First-principles data

mBEEF run on In₄LaY (F4̄3m) finished: formation enthalpy = -0.6 eV per atom
DFT-r2SCAN run on In3P2As (P-3m1) finished: V/N = 21 Å3/atom